Simulation summary

the gas-phase dissociation Zn(SH)2 → Zn(SH) + SH was studied in B2GP-PLYP-D3(BJ)//ωB97X-D3(BJ) (remark: not checked against measurements), where its BDE at 0 K equals 3.51 eV.

the reaction FeF₂(CO)₂(g) → FeF₂(CO)(g) + CO(g) was studied in ωB97M-V//ωB97X-D3(BJ) (remark: not checked against measurements), where its BDE at 0 K equals 0.44 eV.

gas-phase Re(O)H fragmenting into ReO and atomic hydrogen was studied in CCSD(T)//ωB97X-D3(BJ) (remark: not checked against measurements; some of this molecule's thresholds have a large triples correction; a ground state's spin is unsure; lacks the spin-orbit correction), where its BDE at 0 K equals 3.05 eV.

the gas-phase dissociation MoCpMe(CO) → MoCpMe + CO was studied in ωB97M-V//ωB97X-D3(BJ) (remark: not checked against measurements; a ground state's spin is unsure), where its BDE at 0 K equals 1.48 eV.